Simulation summary

monoclinic hafnium oxide [P21/c], Rh_Hf center, net spin 1 μB at charge -4 and 0 μB at charge -5 by HISS (remark: one charge is never the lowest (negative U)) => configuration-coordinate difference ΔQ between the q = -4 and q = -5 equilibrium geometries 4.52 amu^½ Å, largest atom displacement on changing charge state, -4/-5 0.37 Å